First-principles data

r2SCAN+rVV10 run on Ba2TaAs3 (Cmcm), at 300 K (remark: metallic, and in good metals electrons carry most of the heat; the lattice part leaves out scattering by electrons, so may be too high) finished: a-axis phonon thermal conductivity κ_ph = 2.1 W m⁻¹ K⁻¹, lattice thermal conductivity κ_l in the b direction = 2.0 W m⁻¹ K⁻¹, κ_L along c = 3.2 W m⁻¹ K⁻¹
r²SCAN run on ordered Ge0.25Si0.75O2 (P3_221), temperature: 300 K finished: lattice contribution to the thermal conductivity = 4.5 W m⁻¹ K⁻¹, k_L (no isotope scattering) = 4.5 W m⁻¹ K⁻¹, lattice thermal conductivity at a grain size of 100 nm = 3.1 W m⁻¹ K⁻¹, phonon thermal diffusivity = 2.3 mm²/s, isochoric heat capacity Cv = 1.99 MJ/(m³ K), heat-capacity-weighted anharmonic phonon linewidth as a percentage of frequency = 1.7
r2SCAN+U run on BaCrO7P2 (P-1), temperature: 600 K finished: a-axis phonon thermal conductivity κ_ph = 2.0 W m⁻¹ K⁻¹, lattice thermal conductivity κ_l in the b direction = 0.70 W m⁻¹ K⁻¹, κ_L along c = 1.1 W m⁻¹ K⁻¹
r2SCAN+rVV10 run on BaMg2Sb2 (P-3m1), at 600 K finished: lattice contribution to the thermal conductivity = 3.3 W m⁻¹ K⁻¹, k_L (no isotope scattering) = 3.4 W m⁻¹ K⁻¹, lattice thermal conductivity at a grain size of 100 nm = 2.5 W m⁻¹ K⁻¹, phonon thermal diffusivity = 2.6 mm²/s, isochoric heat capacity Cv = 1.27 MJ/(m³ K), heat-capacity-weighted anharmonic phonon linewidth as a percentage of frequency = 2.0
r²SCAN run on FO3SeTm (P2_1/c), temperature: 600 K finished: lattice contribution to the thermal conductivity = 1.6 W m⁻¹ K⁻¹, k_L (no isotope scattering) = 1.6 W m⁻¹ K⁻¹, lattice thermal conductivity at a grain size of 100 nm = 1.4 W m⁻¹ K⁻¹, phonon thermal diffusivity = 0.54 mm²/s, isochoric heat capacity Cv = 2.98 MJ/(m³ K), heat-capacity-weighted anharmonic phonon linewidth as a percentage of frequency = 4.9
r²SCAN run on MgNb4O10 (P1), temperature: 300 K finished: a-axis phonon thermal conductivity κ_ph = 6.3 W m⁻¹ K⁻¹, lattice thermal conductivity κ_l in the b direction = 6.6 W m⁻¹ K⁻¹, κ_L along c = 5.3 W m⁻¹ K⁻¹
r2SCAN+U run on BiCoO6Se (P-31c), temperature: 600 K finished: a-axis phonon thermal conductivity κ_ph = 4.4 W m⁻¹ K⁻¹, lattice thermal conductivity κ_l in the b direction = 4.4 W m⁻¹ K⁻¹, κ_L along c = 3.0 W m⁻¹ K⁻¹
r²SCAN run on Ga3Ge2O14SbSr3 (P321), temperature: 600 K finished: a-axis phonon thermal conductivity κ_ph = 1.1 W m⁻¹ K⁻¹, lattice thermal conductivity κ_l in the b direction = 1.1 W m⁻¹ K⁻¹, κ_L along c = 1.4 W m⁻¹ K⁻¹
r²SCAN run on iron monoboride (FeB) (Cmcm), temperature: 300 K (remark: metallic, and in good metals electrons carry most of the heat; the lattice part leaves out scattering by electrons, so may be too high) finished: a-axis phonon thermal conductivity κ_ph = 61 W m⁻¹ K⁻¹, lattice thermal conductivity κ_l in the b direction = 66 W m⁻¹ K⁻¹, κ_L along c = 66 W m⁻¹ K⁻¹ [measured: FeB (Pnma): thermal conductivity 12 W/(m K) (293 K)]
r2SCAN+U run on Mn2O5Sr2 (Pbam), temperature: 600 K finished: a-axis phonon thermal conductivity κ_ph = 2.4 W m⁻¹ K⁻¹, lattice thermal conductivity κ_l in the b direction = 2.3 W m⁻¹ K⁻¹, κ_L along c = 3.4 W m⁻¹ K⁻¹
r²SCAN run on InGeIrO6 (P-31c), at 600 K finished: lattice contribution to the thermal conductivity = 5.9 W m⁻¹ K⁻¹, k_L (no isotope scattering) = 5.9 W m⁻¹ K⁻¹, lattice thermal conductivity at a grain size of 100 nm = 4.3 W m⁻¹ K⁻¹, phonon thermal diffusivity = 1.7 mm²/s, isochoric heat capacity Cv = 3.41 MJ/(m³ K), heat-capacity-weighted anharmonic phonon linewidth as a percentage of frequency = 2.7
r2SCAN+rVV10 run on PtSe4 (P2_1/c), temperature: 600 K (remark: metallic, and in good metals electrons carry most of the heat; the lattice part leaves out scattering by electrons, so may be too high) finished: lattice contribution to the thermal conductivity = 2.6 W m⁻¹ K⁻¹, k_L (no isotope scattering) = 2.6 W m⁻¹ K⁻¹, lattice thermal conductivity at a grain size of 100 nm = 1.9 W m⁻¹ K⁻¹, phonon thermal diffusivity = 1.5 mm²/s, isochoric heat capacity Cv = 1.80 MJ/(m³ K), heat-capacity-weighted anharmonic phonon linewidth as a percentage of frequency = 2.0
r2SCAN+U run on CrO4RhZn (Imma), temperature: 600 K finished: a-axis phonon thermal conductivity κ_ph = 20 W m⁻¹ K⁻¹, lattice thermal conductivity κ_l in the b direction = 23 W m⁻¹ K⁻¹, κ_L along c = 20 W m⁻¹ K⁻¹
r2SCAN+U run on AlWO4 (C2/m), at 600 K finished: a-axis phonon thermal conductivity κ_ph = 11 W m⁻¹ K⁻¹, lattice thermal conductivity κ_l in the b direction = 19 W m⁻¹ K⁻¹, κ_L along c = 11 W m⁻¹ K⁻¹
r2SCAN+U run on Ba2FeO6Y (Fm-3m), temperature: 600 K finished: lattice contribution to the thermal conductivity = 3.7 W m⁻¹ K⁻¹, k_L (no isotope scattering) = 3.7 W m⁻¹ K⁻¹, lattice thermal conductivity at a grain size of 100 nm = 2.9 W m⁻¹ K⁻¹, phonon thermal diffusivity = 1.3 mm²/s, isochoric heat capacity Cv = 2.85 MJ/(m³ K), heat-capacity-weighted anharmonic phonon linewidth as a percentage of frequency = 3.8
r2SCAN+U run on Mg2Mo3O8 (P63mc), at 600 K finished: a-axis phonon thermal conductivity κ_ph = 10 W m⁻¹ K⁻¹, lattice thermal conductivity κ_l in the b direction = 10 W m⁻¹ K⁻¹, κ_L along c = 5.4 W m⁻¹ K⁻¹
r2SCAN+rVV10 run on Rh2Te4Zn (Fd-3m), temperature: 600 K finished: lattice contribution to the thermal conductivity = 4.8 W m⁻¹ K⁻¹, k_L (no isotope scattering) = 4.8 W m⁻¹ K⁻¹, lattice thermal conductivity at a grain size of 100 nm = 2.7 W m⁻¹ K⁻¹, phonon thermal diffusivity = 2.9 mm²/s, isochoric heat capacity Cv = 1.65 MJ/(m³ K), heat-capacity-weighted anharmonic phonon linewidth as a percentage of frequency = 1.4
r²SCAN run on Cu2Al2SeS3 (C2), at 300 K finished: a-axis phonon thermal conductivity κ_ph = 6.2 W m⁻¹ K⁻¹, lattice thermal conductivity κ_l in the b direction = 5.7 W m⁻¹ K⁻¹, κ_L along c = 6.1 W m⁻¹ K⁻¹
r²SCAN run on As4Cu2Sr3Zn2 (P-3m1), temperature: 300 K finished: a-axis phonon thermal conductivity κ_ph = 5.1 W m⁻¹ K⁻¹, lattice thermal conductivity κ_l in the b direction = 5.1 W m⁻¹ K⁻¹, κ_L along c = 2.3 W m⁻¹ K⁻¹
r²SCAN run on ordered Ba0.2Sr0.8O (C2/m), temperature: 300 K finished: lattice contribution to the thermal conductivity = 4.1 W m⁻¹ K⁻¹, k_L (no isotope scattering) = 4.2 W m⁻¹ K⁻¹, lattice thermal conductivity at a grain size of 100 nm = 2.8 W m⁻¹ K⁻¹, phonon thermal diffusivity = 2.0 mm²/s, isochoric heat capacity Cv = 2.09 MJ/(m³ K), heat-capacity-weighted anharmonic phonon linewidth as a percentage of frequency = 3.8
r²SCAN run on Ag2SnGeS4 (Pmn21), at 300 K finished: a-axis phonon thermal conductivity κ_ph = 0.88 W m⁻¹ K⁻¹, lattice thermal conductivity κ_l in the b direction = 0.63 W m⁻¹ K⁻¹, κ_L along c = 0.89 W m⁻¹ K⁻¹
r²SCAN run on Au3BiO6 (C2/m), temperature: 600 K finished: a-axis phonon thermal conductivity κ_ph = 1.8 W m⁻¹ K⁻¹, lattice thermal conductivity κ_l in the b direction = 2.6 W m⁻¹ K⁻¹, κ_L along c = 1.2 W m⁻¹ K⁻¹
r2SCAN+rVV10 run on BaEr2Se4 (Pnma), at 300 K finished: lattice contribution to the thermal conductivity = 2.5 W m⁻¹ K⁻¹, k_L (no isotope scattering) = 2.6 W m⁻¹ K⁻¹, lattice thermal conductivity at a grain size of 100 nm = 1.8 W m⁻¹ K⁻¹, phonon thermal diffusivity = 1.8 mm²/s, isochoric heat capacity Cv = 1.43 MJ/(m³ K), heat-capacity-weighted anharmonic phonon linewidth as a percentage of frequency = 1.1
r²SCAN run on ZnIrAsO6 (P-31c), at 300 K finished: lattice contribution to the thermal conductivity = 7.0 W m⁻¹ K⁻¹, k_L (no isotope scattering) = 7.0 W m⁻¹ K⁻¹, lattice thermal conductivity at a grain size of 100 nm = 4.7 W m⁻¹ K⁻¹, phonon thermal diffusivity = 2.4 mm²/s, isochoric heat capacity Cv = 2.90 MJ/(m³ K), heat-capacity-weighted anharmonic phonon linewidth as a percentage of frequency = 1.9
r2SCAN+U run on FeO6SbV (P4_2nm), temperature: 300 K finished: a-axis phonon thermal conductivity κ_ph = 13 W m⁻¹ K⁻¹, lattice thermal conductivity κ_l in the b direction = 13 W m⁻¹ K⁻¹, κ_L along c = 15 W m⁻¹ K⁻¹
r2SCAN+rVV10 run on CoCs2FeS4 (Fddd), temperature: 300 K (remark: These force constants put the top of the spectrum at 387 cm⁻¹, where frozen waves give 444, so the fit is doubtful) finished: lattice contribution to the thermal conductivity = 1.3 W m⁻¹ K⁻¹, k_L (no isotope scattering) = 1.3 W m⁻¹ K⁻¹, lattice thermal conductivity at a grain size of 100 nm = 1.1 W m⁻¹ K⁻¹, phonon thermal diffusivity = 0.96 mm²/s, isochoric heat capacity Cv = 1.35 MJ/(m³ K), heat-capacity-weighted anharmonic phonon linewidth as a percentage of frequency = 3.2
r2SCAN+U run on F6Ni2Zn (P4_2/mnm), temperature: 300 K finished: a-axis phonon thermal conductivity κ_ph = 9.6 W m⁻¹ K⁻¹, lattice thermal conductivity κ_l in the b direction = 9.6 W m⁻¹ K⁻¹, κ_L along c = 13 W m⁻¹ K⁻¹
r²SCAN run on Ba3Ir2O9 (R-3c), temperature: 600 K finished: lattice contribution to the thermal conductivity = 1.1 W m⁻¹ K⁻¹, k_L (no isotope scattering) = 1.1 W m⁻¹ K⁻¹, lattice thermal conductivity at a grain size of 100 nm = 1.0 W m⁻¹ K⁻¹, phonon thermal diffusivity = 0.42 mm²/s, isochoric heat capacity Cv = 2.67 MJ/(m³ K), heat-capacity-weighted anharmonic phonon linewidth as a percentage of frequency = 4.4
r2SCAN+rVV10 run on bismuth disulfide (BiS2) (C2/m), temperature: 300 K finished: lattice contribution to the thermal conductivity = 1.6 W m⁻¹ K⁻¹, k_L (no isotope scattering) = 1.6 W m⁻¹ K⁻¹, lattice thermal conductivity at a grain size of 100 nm = 1.2 W m⁻¹ K⁻¹, phonon thermal diffusivity = 1.0 mm²/s, isochoric heat capacity Cv = 1.60 MJ/(m³ K), heat-capacity-weighted anharmonic phonon linewidth as a percentage of frequency = 4.3
r²SCAN run on Au3P7Sn (P2_1/m), temperature: 600 K finished: a-axis phonon thermal conductivity κ_ph = 0.68 W m⁻¹ K⁻¹, lattice thermal conductivity κ_l in the b direction = 0.76 W m⁻¹ K⁻¹, κ_L along c = 0.70 W m⁻¹ K⁻¹
r2SCAN+rVV10 run on PtS2 (P63mc), at 600 K finished: a-axis phonon thermal conductivity κ_ph = 63 W m⁻¹ K⁻¹, lattice thermal conductivity κ_l in the b direction = 63 W m⁻¹ K⁻¹, κ_L along c = 1.5 W m⁻¹ K⁻¹
r2SCAN+U run on Na4NiO6Te (P-1), temperature: 300 K finished: lattice contribution to the thermal conductivity = 2.7 W m⁻¹ K⁻¹, k_L (no isotope scattering) = 2.7 W m⁻¹ K⁻¹, lattice thermal conductivity at a grain size of 100 nm = 2.2 W m⁻¹ K⁻¹, phonon thermal diffusivity = 0.92 mm²/s, isochoric heat capacity Cv = 2.88 MJ/(m³ K), heat-capacity-weighted anharmonic phonon linewidth as a percentage of frequency = 2.7